DFT results

RbCdBiBr6 [P312, trigonal], on the lattice of CsCdBiBr6 by PET-OMAD-S (machine-learned potential) → isotropic shear modulus μ (Hill approximation) 3.83 GPa, isotropic Young's modulus in the Voigt–Reuss–Hill (VRH) scheme 10.07 GPa, stiffness matrix element C11 18.64 GPa, stiffness matrix element C12 9.12 GPa, stiffness matrix element C13 4.61 GPa, stiffness matrix element C33 11.42 GPa
KB2AsO6 [R-3, rhombohedral] by r2SCAN → isotropic shear modulus μ (Hill approximation) 48.66 GPa, isotropic Young's modulus in the Voigt–Reuss–Hill (VRH) scheme 120.7 GPa, stiffness matrix element C11 255.3 GPa, stiffness matrix element C12 38.36 GPa, stiffness matrix element C13 40.03 GPa
cadmium indate (CdIn2O4) [P-42m, tetragonal] by MACE-MPA-0 (machine-learned potential) → isotropic shear modulus μ (Hill approximation) 20.39 GPa, isotropic Young's modulus in the Voigt–Reuss–Hill (VRH) scheme 54.79 GPa, stiffness matrix element C11 71.11 GPa, stiffness matrix element C12 58.26 GPa, stiffness matrix element C13 48.16 GPa, stiffness matrix element C33 75.18 GPa
Zr4ZnCdS [P-1, triclinic] by MACE-MPA-0 (machine-learned potential) → isotropic shear modulus μ (Hill approximation) 30.24 GPa, isotropic Young's modulus in the Voigt–Reuss–Hill (VRH) scheme 81.83 GPa, ν (Hill average) 0.353, longitudinal wave speed cL in a polycrystal 4.501 km s⁻¹, polycrystalline shear wave velocity 2.146 km s⁻¹, Debye temperature from elastic wave velocities 261.5 K
LaPd2P [Cmmm, orthorhombic] by MACE-MPA-0 (machine-learned potential) → isotropic shear modulus μ (Hill approximation) 35.37 GPa, isotropic Young's modulus in the Voigt–Reuss–Hill (VRH) scheme 95.37 GPa, ν (Hill average) 0.348, longitudinal wave speed cL in a polycrystal 4.351 km s⁻¹, polycrystalline shear wave velocity 2.100 km s⁻¹, Debye temperature from elastic wave velocities 259.7 K
yttrium sulfide (Y2S3) [P2_1/m, monoclinic] by PBEsol → isotropic shear modulus μ (Hill approximation) 29.27 GPa, isotropic Young's modulus in the Voigt–Reuss–Hill (VRH) scheme 76.27 GPa, ν (Hill average) 0.303, longitudinal wave speed cL in a polycrystal 5.211 km s⁻¹, polycrystalline shear wave velocity 2.772 km s⁻¹
ordered Ga0.5Al0.375In0.125As0.75P0.25 [Cm, monoclinic] by PET-OMAD-S (machine-learned potential) → isotropic shear modulus μ (Hill approximation) 35.74 GPa, isotropic Young's modulus in the Voigt–Reuss–Hill (VRH) scheme 91.00 GPa, ν (Hill average) 0.273, empirical Vickers hardness estimate 5.397 GPa, longitudinal wave speed cL in a polycrystal 5.047 km s⁻¹, polycrystalline shear wave velocity 2.821 km s⁻¹
Rb2CdPbTe4 [I-42m] by BEEF-vdW → isotropic shear modulus μ (Hill approximation) 7.35 GPa, isotropic Young's modulus in the Voigt–Reuss–Hill (VRH) scheme 18.85 GPa, stiffness matrix element C11 24.84 GPa, stiffness matrix element C12 9.17 GPa, stiffness matrix element C13 6.53 GPa, stiffness matrix element C33 36.27 GPa
LaHg2Cd [Fm-3m, cubic], on the lattice of LaHg2Tl by PET-MAD-S 1.6 (machine-learned potential) → isotropic shear modulus μ (Hill approximation) 13.65 GPa, isotropic Young's modulus in the Voigt–Reuss–Hill (VRH) scheme 37.28 GPa, stiffness matrix element C11 63.76 GPa, stiffness matrix element C12 37.48 GPa, stiffness matrix element C44 14.00 GPa, ν (Hill average) 0.366
Cd3Hg3S2Te4 [Pm] by Stillinger-Weber (force field) → isotropic shear modulus μ (Hill approximation) 19.89 GPa, isotropic Young's modulus in the Voigt–Reuss–Hill (VRH) scheme 52.43 GPa, ν (Hill average) 0.318, longitudinal wave speed cL in a polycrystal 3.302 km s⁻¹, polycrystalline shear wave velocity 1.705 km s⁻¹, Debye temperature from elastic wave velocities 181.7 K
HoFe3B2 [P6/mmm, hexagonal] by MACE-MPA-0 (machine-learned potential) → isotropic shear modulus μ (Hill approximation) 109.7 GPa, isotropic Young's modulus in the Voigt–Reuss–Hill (VRH) scheme 276.1 GPa, stiffness matrix element C11 316.3 GPa, stiffness matrix element C12 107.9 GPa, stiffness matrix element C13 144.8 GPa, stiffness matrix element C33 286.0 GPa
lithium stannate (Li2SnO3) [Cmc2_1, orthorhombic] by SevenNet-0+D3(BJ) (machine-learned potential) → isotropic shear modulus μ (Hill approximation) 27.58 GPa, isotropic Young's modulus in the Voigt–Reuss–Hill (VRH) scheme 72.48 GPa, ν (Hill average) 0.314, longitudinal wave speed cL in a polycrystal 4.942 km s⁻¹, polycrystalline shear wave velocity 2.573 km s⁻¹, Debye temperature from elastic wave velocities 374.4 K
Ni2Cu5 [C2/c] by SevenNet-l3i5 (machine-learned potential) → isotropic shear modulus μ (Hill approximation) 52.02 GPa, isotropic Young's modulus in the Voigt–Reuss–Hill (VRH) scheme 141.1 GPa, ν (Hill average) 0.356, longitudinal wave speed cL in a polycrystal 5.079 km s⁻¹, polycrystalline shear wave velocity 2.402 km s⁻¹, Debye temperature from elastic wave velocities 357.1 K
copper aluminum disulfide (CuAlS2) [P4_2/m, tetragonal], on the lattice of CuAlSe2 by PET-OMat-S (machine-learned potential) → isotropic shear modulus μ (Hill approximation) 6.72 GPa, isotropic Young's modulus in the Voigt–Reuss–Hill (VRH) scheme 13.93 GPa, stiffness matrix element C11 10.95 GPa, stiffness matrix element C12 -3.03 GPa, stiffness matrix element C13 -2.46 GPa, stiffness matrix element C33 54.48 GPa
lithium tin trichloride (LiSnCl3) [Pm, monoclinic] by SevenNet-l3i5 (machine-learned potential) → isotropic shear modulus μ (Hill approximation) 5.38 GPa, isotropic Young's modulus in the Voigt–Reuss–Hill (VRH) scheme 13.04 GPa, ν (Hill average) 0.211, longitudinal wave speed cL in a polycrystal 2.425 km s⁻¹, polycrystalline shear wave velocity 1.467 km s⁻¹, Debye temperature from elastic wave velocities 154.0 K
Zr3Ga [Pm-3m, cubic] by SevenNet-0 (machine-learned potential) → isotropic shear modulus μ (Hill approximation) 14.42 GPa, isotropic Young's modulus in the Voigt–Reuss–Hill (VRH) scheme 41.30 GPa, stiffness matrix element C11 119.3 GPa, stiffness matrix element C12 92.49 GPa, stiffness matrix element C44 15.13 GPa, ν (Hill average) 0.432